Crystal & System & Method & Remark & E$_B$, positive when bound, relative to interstitial H 5.0 Å deep in amorphous InGaZnO$_4$, E$_F$ = E$_{VBM}$ of amorphous InGaZnO$_4$ [eV] & E$_b$(H) referenced to H interstitial 5.0 Å inside a-InGaZnO$_4$, bound > 0, E$_F$ = E$_C$ of a-InGaZnO$_4$ [eV] \\
\hline
substitutional Sn on the Ga site plus added H near the a-SiO$_2$/a-InGaZnO$_4$ heterointerface (interface model 2) & 6.3 angstroms inside the InGaZnO$_4$ (amorphous) from interface 1 & DFT-r2SCAN & one site in one model; not checked against measurements & 0.52 & 0.52 \\